First-principles data

## Be2Zn3Se2Te3 (space group Cm), neutral Te-on-Se antisite (next to 4 Be), 30-atom cell
hybrid DFT (HSE06) results
calculated largest E_g near the Fermi energy: 1.875 eV
calculated HOMO-LUMO energy gap ΔE_HL: 1.875 eV

## HfNTi (space group Cmmm, #65), Zr atom occupying a Hf lattice site (ZrHf), sublattice concentration 1/8
DFT-PBEsol results
cell parameter a: 6.958 Å
length of lattice vector b: 7.487 Å
c: 3.124 Å
doped-site bond distance d_avg, averaged over the 3 nearest neighbours: 2.224 Å
relative change in volume per atom: 0.335 %

## PtNiSi2 (space group Pmn21), (100) surface, 3.5 Å film
DFT-PBE results
vacuum work function: 4.58 eV

## Ge3Si3N8 (space group R3), neutral Ge vacancy, 28-atom cell, from the pure elements
SevenNet-0 (machine-learned potential) results
energy of formation: 8.07 eV

## ordered Ga0.4Al0.6Sb(010) slab (space group Cm, #8), film thickness 6.6 Å
DFT-PBE results
mean nearest-neighbor separation: 2.689 Å
separation of the film's two opposite outermost atomic planes: 4.934 Å
shortest interatomic distance: 2.676 Å

## rhombohedral BaO3Ti, F atom occupying an O lattice site (FO), sublattice concentration 1/21
DFT-PBEsol results
energy of substitution: -0.67 eV

## ordered HfNCl0.5Br0.5 (space group R3m, #160), 2D form, 1L nanosheet
DFT-PBE results
remark: doubtful
valence band maximum below the vacuum level: 6.42 eV

## BeZn3S3Se (space group R3m), (11-20) surface, 3.8 Å film
DFT-PBEsol results
mean nearest-neighbor separation: 2.172 Å
separation of the film's two opposite outermost atomic planes: 2.653 Å
shortest interatomic distance: 2.001 Å

## cubic double perovskite Ba2O6WZn, neutral Zn antisite on the W site (ZnW), 40 atoms/cell
DFT-PBE results
calculated largest E_g near the Fermi energy: 2.860 eV
calculated HOMO-LUMO energy gap ΔE_HL: 0.000 eV

## BiSbSnTe4, 2D form
revPBE results
valence band maximum below the vacuum level: 5.03 eV

## 2H-Ge(11-20) slab, 4.0 Å thick hydrogen-passivated film
DFT-PBEsol results
valence band maximum below the vacuum level: 5.40 eV

## Si-III, neutral Si vacancy (VSi), pure-element reservoirs, 32-atom supercell
DFT-PBE results
remark: doubtful: it includes the strain energy of another functional's geometry
energy of formation: 1.78 eV
experiment: Si (Fd-3m): vacancy formation energy = 3.6 eV (EPR)